Relaxed structures from a DFT study of N on Si's site at the threading edge (a-type) dislocation in SiC (P63mc)

They can include metastable forms and reference structures, such as a clean host or a free molecule. Learned potentials proposed many of the starting structures, and made any amorphous part.

The defect in the dipole's cell (C240NSi239, charge +1), relaxed in r2SCAN:
480
Lattice="13.9724 -16.1839 0.0157 16.7774 16.1839 -0.0009 0 0 10.0766" pbc="T T T"
Si 3.015 -3.272 0.007
Si 8.905 -3.337 0.009
Si 11.852 -3.202 0.009
Si 9.945 -0.525 0.009
Si 12.954 -0.444 0.008
Si 16.01 -0.376 0.012
Si 23.291 -0.342 0.037
Si 4.046 2.115 0.011
Si 7.641 2.102 0.024
Si 10.838 2.244 0.004
Si 9.002 4.92 0.002
Si 21.181 5.184 0.008
Si 16.822 13.043 0
Si 4.811 -0.771 0.077
Si 7.117 -0.804 0.113
Si 19.145 -0.225 0.09
C 14.841 -13.964 1.901
C 10.413 -11.271 1.892
C 13.49 -11.277 1.9
C 16.627 -11.301 1.909
C 8.989 -8.615 1.885
C 12.033 -8.614 1.894
C 15.117 -8.582 1.902
C 18.24 -8.542 1.908
C 21.333 -8.521 1.91
C 7.484 -6.019 1.877
C 10.502 -5.975 1.888
C 13.532 -5.906 1.897
C 16.626 -5.826 1.901
C 19.786 -5.677 1.909
C 22.913 -5.746 1.901
C 5.963 -3.474 1.851
C 8.912 -3.375 1.885
C 3.031 -3.265 1.888
C 11.855 -3.23 1.897
C 14.891 -3.16 1.899
C 24.669 -3.108 1.891
C 18.034 -3.019 1.905
C 21.56 -2.823 1.943
C 7.307 -0.766 1.936
C 4.683 -0.677 1.928
C 1.841 -0.492 1.875
C 10.034 -0.549 1.888
C 12.965 -0.456 1.893
C 15.971 -0.383 1.899
C 26.539 -0.424 1.893
C 29.596 -0.447 1.897
C 18.957 -0.077 1.908
C 4.1 2.106 1.898
C 7.493 2.06 1.905
C 10.761 2.214 1.895
C 28.504 2.242 1.894
C 13.861 2.302 1.884
C 25.458 2.263 1.886
C 16.82 2.418 1.862
C 22.533 2.404 1.868
C 19.693 2.609 1.854
C 5.816 4.829 1.895
C 8.97 4.894 1.902
C 12.093 4.977 1.892
C 15.145 5.043 1.882
C 24.172 4.99 1.88
C 18.141 5.118 1.875
C 21.176 5.119 1.88
C 22.723 7.635 1.878
C 10.469 7.677 1.892
C 13.563 7.696 1.886
C 16.61 7.72 1.883
C 19.653 7.685 1.88
C 21.205 10.21 1.875
C 18.185 10.327 1.883
C 12.072 10.375 1.885
C 15.146 10.375 1.885
C 16.83 13.029 1.886
C 13.786 13.057 1.885
C 23.388 -0.483 1.958
Si 13.209 -14.861 2.528
Si 11.914 -12.167 2.527
Si 15.016 -12.18 2.525
Si 10.493 -9.505 2.526
Si 13.564 -9.494 2.528
Si 16.672 -9.481 2.528
Si 19.79 -9.495 2.527
Si 8.997 -6.874 2.524
Si 5.95 -6.831 2.523
Si 12.029 -6.845 2.526
Si 15.098 -6.778 2.526
Si 18.221 -6.686 2.528
Si 21.337 -6.659 2.529
Si 4.457 -4.254 2.515
Si 7.458 -4.302 2.516
Si 10.424 -4.223 2.523
Si 13.414 -4.119 2.525
Si 16.516 -4.015 2.526
Si 26.179 -4.028 2.526
Si 23.048 -3.938 2.529
Si 5.984 -1.771 2.511
Si 8.733 -1.631 2.521
Si 3.198 -1.503 2.534
Si 11.569 -1.442 2.521
Si 14.555 -1.37 2.515
Si 24.971 -1.353 2.527
Si 28.021 -1.354 2.529
Si 17.677 -1.213 2.505
Si 5.699 0.987 2.474
Si 9.271 1.17 2.506
Si 2.369 1.258 2.506
Si 12.423 1.32 2.513
Si 26.918 1.346 2.528
Si 15.452 1.398 2.508
Si 23.889 1.406 2.548
Si 18.353 1.56 2.479
Si 4.206 3.923 2.503
Si 7.413 3.901 2.502
Si 10.583 4.02 2.511
Si 25.632 4.048 2.525
Si 13.671 4.093 2.514
Si 16.682 4.172 2.51
Si 22.631 4.18 2.527
Si 19.661 4.301 2.526
Si 8.927 6.73 2.516
Si 24.222 6.738 2.523
Si 12.034 6.778 2.516
Si 15.099 6.812 2.517
Si 18.125 6.846 2.52
Si 21.183 6.835 2.524
Si 19.672 9.409 2.521
Si 10.494 9.491 2.515
Si 13.6 9.476 2.516
Si 16.648 9.47 2.52
Si 15.277 12.143 2.517
Si 18.28 12.076 2.521
Si 17.073 14.804 2.516
Si 19.723 -3.789 2.551
Si 21.02 1.69 2.634
N 22.224 -1.414 2.697
C 22.149 -1.363 4.016
C 5.961 -1.863 4.329
C 13.259 -14.867 4.427
C 11.939 -12.174 4.422
C 15.036 -12.184 4.425
C 10.505 -9.512 4.417
C 13.575 -9.5 4.423
C 16.679 -9.485 4.43
C 19.793 -9.509 4.435
C 9.001 -6.887 4.407
C 12.031 -6.856 4.417
C 5.946 -6.843 4.403
C 15.096 -6.786 4.427
C 18.223 -6.7 4.435
C 21.334 -6.67 4.437
C 4.449 -4.284 4.388
C 7.458 -4.335 4.392
C 10.42 -4.249 4.406
C 13.393 -4.135 4.42
C 16.498 -4.03 4.431
C 26.183 -4.024 4.429
C 23.01 -3.937 4.437
C 19.728 -3.814 4.439
C 8.759 -1.709 4.402
C 3.241 -1.526 4.409
C 11.526 -1.471 4.416
C 14.499 -1.4 4.412
C 28.074 -1.363 4.424
C 17.597 -1.288 4.399
C 25.017 -1.327 4.411
C 5.649 1.064 4.418
C 9.248 1.173 4.424
C 2.408 1.262 4.417
C 12.37 1.309 4.42
C 26.973 1.339 4.421
C 15.392 1.386 4.414
C 23.98 1.428 4.408
C 21.098 1.534 4.412
C 18.28 1.595 4.392
C 4.211 3.931 4.413
C 7.405 3.873 4.416
C 10.57 4.009 4.416
C 25.659 4.047 4.418
C 13.651 4.079 4.415
C 16.664 4.167 4.408
C 22.651 4.169 4.404
C 19.66 4.257 4.402
C 8.921 6.717 4.419
C 24.229 6.733 4.408
C 12.028 6.771 4.416
C 15.094 6.805 4.411
C 18.124 6.831 4.404
C 21.177 6.822 4.401
C 19.668 9.396 4.399
C 10.49 9.489 4.42
C 13.603 9.474 4.413
C 16.653 9.461 4.407
C 15.297 12.133 4.409
C 18.296 12.065 4.401
C 17.124 14.788 4.411
Si 14.878 -13.969 5.049
Si 10.438 -11.269 5.048
Si 13.51 -11.283 5.046
Si 16.635 -11.309 5.042
Si 8.994 -8.619 5.045
Si 12.039 -8.62 5.046
Si 15.119 -8.591 5.046
Si 18.237 -8.566 5.047
Si 21.333 -8.545 5.048
Si 7.48 -6.039 5.043
Si 10.497 -5.991 5.045
Si 13.52 -5.917 5.045
Si 16.611 -5.842 5.048
Si 19.765 -5.734 5.048
Si 5.958 -3.523 5.046
Si 8.9 -3.431 5.05
Si 3.056 -3.282 5.035
Si 11.821 -3.247 5.044
Si 14.849 -3.173 5.045
Si 21.415 -2.976 4.991
Si 4.797 -0.697 5.003
Si 12.888 -0.467 5.049
Si 26.626 -0.425 5.049
Si 23.577 -0.308 4.969
Si 7.484 2.015 5.04
Si 4.104 2.116 5.024
Si 10.735 2.208 5.039
Si 28.553 2.238 5.049
Si 13.819 2.291 5.043
Si 22.562 2.415 5.036
Si 19.723 2.521 5.038
Si 5.816 4.81 5.032
Si 8.961 4.867 5.028
Si 12.082 4.965 5.035
Si 15.133 5.036 5.039
Si 24.186 4.995 5.044
Si 18.144 5.097 5.042
Si 21.172 5.1 5.035
Si 22.717 7.624 5.042
Si 10.47 7.661 5.035
Si 13.565 7.691 5.037
Si 16.614 7.709 5.038
Si 19.652 7.676 5.039
Si 21.202 10.195 5.04
Si 18.195 10.319 5.036
Si 12.082 10.375 5.036
Si 15.162 10.367 5.037
Si 16.863 13.02 5.036
Si 13.82 13.051 5.034
Si 22.918 -5.768 5.054
Si 24.684 -3.089 5.055
Si 17.989 -3.045 5.056
Si 7.277 -1.035 5.102
Si 9.958 -0.565 5.064
Si 1.921 -0.502 5.058
Si 29.669 -0.454 5.054
Si 15.854 -0.368 5.05
Si 18.658 -0.028 5.103
Si 25.526 2.288 5.052
Si 16.772 2.423 5.053
C 14.863 -13.965 6.943
C 10.431 -11.258 6.933
C 13.5 -11.272 6.936
C 16.626 -11.301 6.938
C 9 -8.592 6.925
C 12.037 -8.602 6.933
C 15.116 -8.582 6.939
C 18.236 -8.562 6.946
C 21.332 -8.536 6.947
C 7.485 -6.006 6.917
C 10.494 -5.955 6.926
C 13.522 -5.898 6.935
C 16.618 -5.837 6.944
C 19.76 -5.718 6.948
C 5.957 -3.501 6.907
C 8.873 -3.356 6.915
C 3.046 -3.28 6.905
C 11.815 -3.222 6.927
C 14.861 -3.16 6.935
C 18.007 -3.054 6.947
C 24.616 -3.068 6.943
C 21.327 -2.82 6.895
C 5.135 -0.783 6.876
C 6.773 -0.809 6.89
C 9.801 -0.551 6.941
C 2.039 -0.507 6.94
C 12.861 -0.464 6.934
C 29.68 -0.452 6.942
C 15.894 -0.401 6.928
C 23.518 -0.354 6.852
C 26.595 -0.424 6.939
C 18.92 -0.289 6.893
C 4.104 2.119 6.928
C 7.577 2.093 6.938
C 10.783 2.232 6.935
C 28.535 2.243 6.938
C 13.86 2.3 6.933
C 25.506 2.287 6.938
C 16.846 2.379 6.932
C 22.612 2.521 6.898
C 19.727 2.581 6.9
C 5.826 4.806 6.933
C 8.987 4.907 6.924
C 12.1 4.989 6.927
C 15.155 5.039 6.925
C 24.196 5.036 6.923
C 18.152 5.12 6.917
C 21.177 5.163 6.903
C 10.467 7.689 6.93
C 13.566 7.707 6.926
C 16.614 7.727 6.92
C 19.648 7.706 6.914
C 22.723 7.661 6.917
C 21.2 10.219 6.913
C 18.188 10.336 6.916
C 12.062 10.396 6.928
C 15.152 10.384 6.923
C 16.855 13.032 6.919
C 13.791 13.063 6.922
C 22.885 -5.722 6.953
Si 4.584 -2.492 7.547
Si 23.086 -2.083 7.533
Si 22.303 0.821 7.532
Si 16.52 -13.106 7.571
Si 13.353 -13.049 7.569
Si 11.983 -10.374 7.567
Si 15.079 -10.386 7.567
Si 18.226 -10.422 7.569
Si 8.954 -10.326 7.566
Si 7.487 -7.72 7.564
Si 10.517 -7.711 7.566
Si 13.563 -7.691 7.566
Si 16.66 -7.662 7.567
Si 19.778 -7.599 7.57
Si 22.876 -7.583 7.572
Si 5.96 -5.185 7.564
Si 8.963 -5.102 7.568
Si 11.965 -5.008 7.564
Si 15.021 -4.961 7.565
Si 18.134 -4.872 7.566
Si 24.502 -4.867 7.565
Si 21.32 -4.748 7.561
Si 7.345 -2.549 7.571
Si 10.245 -2.333 7.565
Si 13.252 -2.255 7.563
Si 16.323 -2.188 7.566
Si 26.271 -2.197 7.565
Si 19.508 -2.041 7.552
Si 3.76 0.343 7.567
Si 8.085 0.339 7.587
Si 0.564 0.447 7.561
Si 11.223 0.454 7.571
Si 14.274 0.523 7.571
Si 25.139 0.522 7.56
Si 28.21 0.477 7.571
Si 17.258 0.624 7.583
Si 20.093 0.909 7.56
Si 5.834 2.932 7.571
Si 9.114 3.096 7.559
Si 12.263 3.198 7.561
Si 27.064 3.163 7.572
Si 15.3 3.269 7.567
Si 24.111 3.307 7.563
Si 18.24 3.396 7.561
Si 21.185 3.472 7.552
Si 7.384 5.781 7.555
Si 10.513 5.866 7.555
Si 13.606 5.922 7.557
Si 22.709 5.949 7.563
Si 16.636 5.978 7.559
Si 19.656 5.992 7.56
Si 21.19 8.508 7.56
Si 12.023 8.597 7.555
Si 15.1 8.614 7.557
Si 18.145 8.593 7.557
Si 19.733 11.159 7.557
Si 13.644 11.284 7.554
Si 16.712 11.263 7.555
Si 18.431 13.902 7.556
Si 15.392 13.959 7.553
C 8.94 -10.324 9.449
C 7.489 -7.704 9.443
C 5.964 -5.153 9.435
C 4.527 -2.477 9.43
C 7.404 -2.505 9.435
C 23.042 -2.094 9.438
C 3.569 0.372 9.436
C 8.285 0.38 9.443
C 17.429 0.622 9.446
C 22.017 0.825 9.434
C 20.39 0.899 9.436
C 15.346 3.282 9.445
C 24.075 3.302 9.44
C 18.281 3.396 9.426
C 21.194 3.518 9.42
C 16.648 5.982 9.443
C 19.66 6.008 9.439
C 22.714 5.965 9.439
C 21.195 8.519 9.441
C 15.096 8.621 9.448
C 18.141 8.6 9.445
C 19.719 11.165 9.446
C 13.625 11.292 9.449
C 16.693 11.273 9.449
C 18.38 13.915 9.446
C 15.341 13.967 9.448
C 14.435 -15.725 9.46
C 16.488 -13.095 9.474
C 13.311 -13.041 9.465
C 11.966 -10.368 9.46
C 15.066 -10.378 9.468
C 18.225 -10.417 9.475
C 10.517 -7.704 9.454
C 13.564 -7.68 9.463
C 16.664 -7.652 9.469
C 19.779 -7.576 9.477
C 22.876 -7.568 9.474
C 8.98 -5.083 9.45
C 11.982 -4.991 9.459
C 15.041 -4.946 9.463
C 18.152 -4.854 9.469
C 24.489 -4.86 9.463
C 21.324 -4.725 9.491
C 10.299 -2.307 9.454
C 13.309 -2.237 9.46
C 16.387 -2.172 9.466
C 26.222 -2.194 9.462
C 19.589 -2.029 9.487
C 11.338 0.478 9.451
C 14.379 0.537 9.457
C 24.996 0.518 9.481
C 28.12 0.482 9.462
C 5.838 2.896 9.468
C 9.148 3.116 9.467
C 12.306 3.214 9.457
C 27.018 3.169 9.458
C 7.384 5.79 9.462
C 10.524 5.88 9.458
C 13.62 5.932 9.45
C 12.02 8.606 9.452
Si 14.812 -13.96 10.087
Si 13.477 -11.265 10.086
Si 16.608 -11.295 10.088
Si 10.407 -11.249 10.084
Si 8.991 -8.584 10.083
Si 12.029 -8.595 10.084
Si 15.109 -8.575 10.085
Si 18.233 -8.556 10.085
Si 21.332 -8.527 10.088
Si 7.485 -5.983 10.082
Si 10.501 -5.946 10.083
Si 13.53 -5.886 10.083
Si 16.624 -5.825 10.082
Si 19.758 -5.711 10.085
Si 22.894 -5.724 10.078
Si 5.958 -3.436 10.065
Si 14.898 -3.142 10.083
Si 24.6 -3.063 10.07
Si 18.046 -3.029 10.079
Si 21.356 -2.837 10.084
Si 1.909 -0.496 10.069
Si 26.5 -0.417 10.081
Si 29.599 -0.443 10.086
Si 28.483 2.25 10.085
Si 13.918 2.315 10.077
Si 25.443 2.295 10.082
Si 16.91 2.392 10.066
Si 22.544 2.502 10.068
Si 19.799 2.578 10.069
Si 5.825 4.806 10.072
Si 12.121 5 10.076
Si 24.174 5.035 10.079
Si 15.175 5.051 10.074
Si 18.175 5.125 10.076
Si 10.476 7.695 10.072
Si 13.572 7.713 10.073
Si 16.619 7.731 10.077
Si 19.653 7.72 10.08
Si 22.726 7.674 10.08
Si 21.205 10.241 10.079
Si 18.179 10.341 10.078
Si 12.059 10.4 10.069
Si 15.144 10.39 10.074
Si 13.763 13.072 10.071

The defect in the dipole's cell (C240NSi239, charge +1), relaxed in r2SCAN:
480
Lattice="13.9724 -16.1839 0.0157 16.7774 16.1839 -0.0009 0 0 10.0766" pbc="T T T"
Si 3.015 -3.269 0.006
Si 8.909 -3.342 0.007
Si 9.958 -0.532 0.007
Si 19.153 -0.208 0.026
Si 4.044 2.114 0.009
Si 7.647 2.095 0.022
Si 25.442 2.297 0.01
Si 24.166 5.033 0.01
Si 4.82 -0.77 0.075
Si 7.128 -0.809 0.111
C 5.966 -3.474 1.85
C 19.714 2.612 1.822
C 14.832 -13.965 1.9
C 10.405 -11.267 1.893
C 13.484 -11.277 1.899
C 16.62 -11.304 1.908
C 8.979 -8.62 1.886
C 12.029 -8.614 1.894
C 15.115 -8.579 1.901
C 18.233 -8.552 1.906
C 21.331 -8.533 1.908
C 7.481 -6.024 1.877
C 10.502 -5.98 1.887
C 13.534 -5.903 1.895
C 16.629 -5.82 1.9
C 19.768 -5.708 1.91
C 22.9 -5.748 1.903
C 8.919 -3.384 1.882
C 3.032 -3.263 1.888
C 11.863 -3.233 1.894
C 14.902 -3.156 1.893
C 24.626 -3.084 1.904
C 18.05 -3.011 1.902
C 21.393 -2.91 1.888
C 7.329 -0.778 1.93
C 4.695 -0.675 1.927
C 10.055 -0.556 1.886
C 1.845 -0.493 1.875
C 12.995 -0.459 1.889
C 16.018 -0.375 1.888
C 26.541 -0.422 1.897
C 29.597 -0.447 1.897
C 23.469 -0.332 1.886
C 18.987 -0.01 1.884
C 4.093 2.107 1.897
C 7.494 2.054 1.904
C 10.774 2.206 1.894
C 28.493 2.243 1.896
C 13.88 2.3 1.883
C 25.45 2.284 1.893
C 16.829 2.438 1.855
C 22.48 2.39 1.892
C 5.813 4.822 1.893
C 8.973 4.886 1.901
C 12.097 4.974 1.89
C 24.151 4.98 1.887
C 15.143 5.051 1.88
C 18.15 5.106 1.879
C 21.163 5.114 1.885
C 22.714 7.631 1.88
C 10.467 7.675 1.892
C 13.559 7.702 1.886
C 16.611 7.718 1.883
C 19.65 7.686 1.876
C 21.203 10.21 1.874
C 18.182 10.329 1.882
C 12.059 10.385 1.886
C 15.143 10.375 1.885
C 16.826 13.03 1.886
C 13.772 13.058 1.887
Si 13.198 -14.862 2.528
Si 11.906 -12.168 2.527
Si 15.009 -12.181 2.525
Si 10.489 -9.506 2.526
Si 13.562 -9.493 2.526
Si 16.668 -9.484 2.526
Si 19.786 -9.501 2.525
Si 8.995 -6.879 2.523
Si 5.945 -6.833 2.522
Si 12.032 -6.844 2.524
Si 15.102 -6.772 2.524
Si 18.22 -6.696 2.526
Si 21.328 -6.671 2.53
Si 4.458 -4.252 2.514
Si 7.46 -4.305 2.514
Si 10.431 -4.228 2.52
Si 13.425 -4.116 2.522
Si 16.531 -4.002 2.523
Si 26.149 -4.013 2.532
Si 22.98 -3.928 2.541
Si 19.738 -3.827 2.537
Si 5.998 -1.769 2.51
Si 8.751 -1.641 2.518
Si 3.204 -1.499 2.534
Si 11.593 -1.447 2.519
Si 14.593 -1.369 2.514
Si 28.015 -1.351 2.531
Si 24.937 -1.315 2.535
Si 17.73 -1.207 2.517
Si 5.683 0.998 2.475
Si 9.28 1.16 2.504
Si 2.361 1.26 2.506
Si 12.443 1.314 2.511
Si 26.901 1.347 2.53
Si 15.477 1.398 2.501
Si 23.884 1.421 2.528
Si 18.366 1.646 2.493
Si 4.201 3.923 2.502
Si 7.413 3.895 2.5
Si 10.587 4.014 2.509
Si 13.673 4.093 2.512
Si 25.625 4.051 2.526
Si 16.673 4.189 2.509
Si 22.607 4.159 2.531
Si 19.665 4.268 2.524
Si 8.925 6.725 2.515
Si 24.211 6.73 2.524
Si 12.031 6.779 2.516
Si 15.093 6.82 2.516
Si 18.128 6.843 2.512
Si 21.173 6.831 2.517
Si 19.669 9.412 2.519
Si 10.482 9.495 2.516
Si 13.589 9.485 2.516
Si 16.645 9.472 2.518
Si 15.267 12.146 2.518
Si 18.277 12.08 2.52
Si 17.072 14.805 2.516
Si 21.941 -1.226 2.634
Si 20.942 1.553 2.62
C 5.971 -1.863 4.327
C 13.239 -14.867 4.427
C 11.926 -12.175 4.422
C 15.027 -12.185 4.425
C 10.496 -9.516 4.417
C 13.572 -9.498 4.422
C 16.675 -9.486 4.428
C 19.79 -9.515 4.434
C 5.935 -6.859 4.403
C 8.997 -6.894 4.407
C 12.034 -6.855 4.416
C 15.105 -6.772 4.425
C 18.224 -6.7 4.433
C 21.331 -6.681 4.437
C 4.45 -4.285 4.387
C 7.459 -4.342 4.391
C 10.429 -4.253 4.404
C 13.411 -4.125 4.418
C 16.53 -3.987 4.428
C 26.171 -4.018 4.432
C 19.752 -3.809 4.441
C 8.777 -1.717 4.399
C 3.246 -1.524 4.408
C 11.556 -1.471 4.413
C 14.563 -1.381 4.41
C 28.068 -1.361 4.425
C 21.983 -1.252 4.39
C 24.993 -1.312 4.423
C 17.741 -1.165 4.401
C 5.641 1.066 4.417
C 9.268 1.165 4.421
C 2.398 1.262 4.417
C 12.412 1.305 4.416
C 26.927 1.339 4.423
C 15.48 1.39 4.402
C 23.863 1.401 4.411
C 4.206 3.93 4.412
C 7.407 3.868 4.415
C 10.576 4.003 4.414
C 25.636 4.038 4.419
C 13.66 4.077 4.413
C 22.618 4.14 4.411
C 16.647 4.193 4.407
C 8.921 6.71 4.418
C 24.212 6.717 4.411
C 12.03 6.766 4.416
C 15.09 6.813 4.41
C 18.14 6.803 4.396
C 21.149 6.783 4.396
C 19.666 9.391 4.398
C 10.488 9.482 4.421
C 13.598 9.478 4.413
C 16.657 9.453 4.406
C 15.293 12.132 4.41
C 18.295 12.065 4.4
C 17.123 14.789 4.411
C 22.987 -3.949 4.45
C 20.772 1.652 4.547
C 18.432 1.807 4.483
C 19.65 4.1 4.463
Si 14.864 -13.97 5.048
Si 10.423 -11.275 5.048
Si 13.502 -11.283 5.045
Si 16.629 -11.309 5.041
Si 8.985 -8.627 5.045
Si 12.036 -8.621 5.045
Si 15.12 -8.584 5.043
Si 18.235 -8.564 5.045
Si 21.331 -8.548 5.047
Si 7.475 -6.048 5.042
Si 10.498 -5.995 5.043
Si 13.527 -5.911 5.043
Si 16.627 -5.822 5.044
Si 19.769 -5.725 5.044
Si 5.961 -3.524 5.044
Si 8.907 -3.44 5.048
Si 3.057 -3.28 5.034
Si 11.835 -3.249 5.041
Si 14.875 -3.161 5.041
Si 24.658 -3.085 5.05
Si 18.048 -2.996 5.044
Si 4.806 -0.695 5.001
Si 12.929 -0.471 5.045
Si 15.959 -0.364 5.039
Si 23.513 -0.36 5.034
Si 26.605 -0.432 5.049
Si 7.49 2.013 5.039
Si 4.097 2.118 5.024
Si 10.755 2.203 5.037
Si 28.525 2.236 5.049
Si 13.859 2.29 5.039
N 19.645 2.608 5.011
Si 5.814 4.808 5.03
Si 8.963 4.862 5.027
Si 12.084 4.961 5.034
Si 24.168 4.978 5.048
Si 15.122 5.052 5.041
Si 21.162 5.065 5.05
Si 22.703 7.605 5.041
Si 10.468 7.659 5.033
Si 13.559 7.698 5.036
Si 16.616 7.7 5.036
Si 19.648 7.673 5.039
Si 21.2 10.194 5.04
Si 18.194 10.32 5.036
Si 12.072 10.379 5.036
Si 15.159 10.365 5.036
Si 16.86 13.021 5.036
Si 13.81 13.052 5.034
Si 22.912 -5.77 5.053
Si 21.434 -2.927 5.064
Si 7.293 -1.043 5.101
Si 9.979 -0.573 5.061
Si 1.922 -0.502 5.057
Si 29.661 -0.456 5.054
Si 18.982 0.095 5.053
Si 25.46 2.274 5.05
Si 22.468 2.402 5.07
Si 16.804 2.473 5.071
Si 18.132 5.077 5.052
C 19.712 2.607 6.688
C 14.856 -13.967 6.942
C 10.423 -11.26 6.934
C 13.494 -11.273 6.935
C 16.621 -11.303 6.936
C 8.994 -8.595 6.925
C 12.033 -8.603 6.932
C 15.114 -8.58 6.937
C 18.233 -8.568 6.944
C 21.332 -8.544 6.946
C 7.483 -6.009 6.916
C 10.494 -5.958 6.925
C 13.524 -5.897 6.933
C 16.622 -5.831 6.94
C 19.758 -5.73 6.944
C 5.959 -3.502 6.906
C 8.877 -3.361 6.913
C 3.047 -3.279 6.904
C 11.823 -3.225 6.925
C 14.873 -3.158 6.931
C 24.608 -3.069 6.946
C 18.023 -3.043 6.94
C 5.142 -0.783 6.874
C 6.783 -0.812 6.887
C 9.817 -0.557 6.938
C 2.041 -0.508 6.939
C 12.885 -0.469 6.93
C 29.682 -0.453 6.942
C 15.929 -0.403 6.919
C 26.604 -0.427 6.939
C 18.951 -0.28 6.878
C 23.56 -0.349 6.914
C 4.101 2.118 6.927
C 7.584 2.088 6.936
C 10.796 2.224 6.932
C 28.525 2.241 6.937
C 13.879 2.294 6.928
C 25.49 2.287 6.935
C 16.846 2.38 6.936
C 22.605 2.524 6.91
C 5.826 4.801 6.932
C 8.991 4.9 6.923
C 12.105 4.984 6.926
C 15.154 5.042 6.927
C 24.186 5.033 6.927
C 18.147 5.131 6.914
C 21.172 5.176 6.902
C 10.468 7.682 6.929
C 13.565 7.707 6.926
C 16.614 7.727 6.918
C 19.645 7.709 6.912
C 22.715 7.658 6.916
C 21.198 10.22 6.912
C 18.186 10.338 6.915
C 12.058 10.396 6.929
C 15.151 10.384 6.923
C 16.854 13.032 6.919
C 13.787 13.063 6.923
C 22.885 -5.736 6.953
C 21.324 -2.867 6.961
Si 4.587 -2.491 7.545
Si 19.529 -2.041 7.55
Si 22.333 0.819 7.548
Si 20.13 0.922 7.462
Si 18.238 3.4 7.508
Si 21.178 3.48 7.504
Si 13.345 -13.052 7.568
Si 16.514 -13.108 7.57
Si 11.978 -10.376 7.566
Si 15.075 -10.386 7.565
Si 18.223 -10.426 7.567
Si 8.948 -10.329 7.568
Si 7.483 -7.721 7.563
Si 10.514 -7.714 7.565
Si 13.563 -7.69 7.564
Si 16.662 -7.659 7.563
Si 19.776 -7.604 7.566
Si 22.875 -7.588 7.571
Si 5.959 -5.184 7.563
Si 8.963 -5.106 7.567
Si 11.968 -5.011 7.562
Si 15.027 -4.959 7.561
Si 18.143 -4.868 7.559
Si 24.494 -4.868 7.567
Si 21.317 -4.77 7.569
Si 7.35 -2.553 7.569
Si 10.253 -2.338 7.562
Si 13.264 -2.26 7.559
Si 16.342 -2.19 7.556
Si 26.263 -2.198 7.567
Si 23.085 -2.091 7.567
Si 3.762 0.342 7.566
Si 8.097 0.334 7.585
Si 0.563 0.445 7.56
Si 11.241 0.447 7.567
Si 14.304 0.514 7.561
Si 25.159 0.522 7.569
Si 28.21 0.473 7.571
Si 17.308 0.606 7.554
Si 5.834 2.929 7.569
Si 9.122 3.09 7.557
Si 12.274 3.192 7.557
Si 27.054 3.16 7.567
Si 15.304 3.27 7.57
Si 24.106 3.307 7.573
Si 7.384 5.776 7.553
Si 10.515 5.862 7.554
Si 13.603 5.924 7.558
Si 16.629 5.984 7.561
Si 19.651 6.001 7.56
Si 22.708 5.951 7.569
Si 21.187 8.511 7.56
Si 12.018 8.598 7.555
Si 15.096 8.616 7.555
Si 18.141 8.598 7.556
Si 19.732 11.162 7.556
Si 13.638 11.285 7.554
Si 16.708 11.265 7.554
Si 18.43 13.903 7.555
Si 15.387 13.959 7.553
C 7.483 -7.707 9.443
C 5.963 -5.154 9.434
C 8.979 -5.089 9.448
C 4.53 -2.476 9.429
C 7.408 -2.511 9.432
C 3.573 0.37 9.435
C 8.297 0.374 9.441
C 11.354 0.47 9.449
C 17.446 0.619 9.435
C 22.024 0.838 9.421
C 20.398 0.931 9.372
C 15.357 3.282 9.446
C 18.299 3.39 9.382
C 21.18 3.525 9.381
C 16.651 5.98 9.445
C 19.656 6.014 9.436
C 22.706 5.965 9.445
C 21.192 8.521 9.44
C 15.096 8.62 9.448
C 18.137 8.603 9.443
C 19.718 11.167 9.445
C 16.69 11.273 9.448
C 18.379 13.915 9.446
C 15.337 13.966 9.448
C 14.436 -15.726 9.46
C 16.483 -13.098 9.473
C 13.305 -13.042 9.464
C 11.96 -10.369 9.459
C 15.062 -10.379 9.467
C 18.222 -10.424 9.473
C 8.931 -10.327 9.452
C 10.512 -7.708 9.453
C 13.561 -7.681 9.461
C 16.664 -7.652 9.467
C 19.775 -7.59 9.473
C 22.876 -7.579 9.474
C 11.982 -4.994 9.457
C 15.043 -4.946 9.46
C 18.155 -4.852 9.466
C 24.48 -4.859 9.468
C 21.316 -4.763 9.474
C 10.304 -2.313 9.451
C 13.315 -2.241 9.456
C 16.392 -2.174 9.459
C 26.213 -2.192 9.467
C 23.033 -2.091 9.469
C 19.582 -2.021 9.481
C 14.4 0.533 9.452
C 25.024 0.536 9.462
C 28.124 0.482 9.462
C 5.839 2.889 9.466
C 9.157 3.108 9.465
C 12.319 3.208 9.454
C 27.012 3.17 9.456
C 24.063 3.303 9.452
C 7.386 5.78 9.46
C 10.528 5.874 9.458
C 13.621 5.932 9.45
C 12.017 8.606 9.453
C 13.62 11.292 9.45
Si 16.925 2.39 10.045
Si 19.803 2.582 10.041
Si 14.807 -13.962 10.087
Si 10.402 -11.251 10.085
Si 13.473 -11.267 10.085
Si 16.604 -11.298 10.087
Si 8.985 -8.587 10.083
Si 12.027 -8.596 10.083
Si 15.108 -8.574 10.083
Si 18.231 -8.562 10.084
Si 21.331 -8.536 10.086
Si 7.483 -5.984 10.081
Si 10.501 -5.95 10.082
Si 13.532 -5.886 10.08
Si 16.628 -5.822 10.08
Si 19.756 -5.729 10.085
Si 22.885 -5.733 10.081
Si 5.96 -3.436 10.064
Si 11.858 -3.206 10.082
Si 14.905 -3.143 10.077
Si 24.584 -3.058 10.083
Si 18.05 -3.027 10.077
Si 21.328 -2.897 10.066
Si 1.911 -0.496 10.068
Si 12.971 -0.451 10.079
Si 16.028 -0.383 10.077
Si 26.503 -0.414 10.086
Si 29.599 -0.443 10.087
Si 23.342 -0.307 10.085
Si 10.849 2.237 10.079
Si 28.477 2.248 10.085
Si 13.93 2.308 10.074
Si 22.526 2.506 10.074
Si 5.824 4.8 10.07
Si 9.005 4.913 10.077
Si 12.123 4.996 10.074
Si 15.175 5.053 10.074
Si 18.18 5.12 10.065
Si 21.171 5.184 10.077
Si 10.474 7.691 10.072
Si 13.567 7.717 10.073
Si 16.617 7.733 10.076
Si 19.649 7.727 10.077
Si 22.721 7.675 10.081
Si 21.203 10.244 10.078
Si 18.175 10.345 10.077
Si 12.049 10.404 10.07
Si 15.139 10.392 10.074
Si 16.818 13.045 10.076
Si 13.754 13.074 10.073
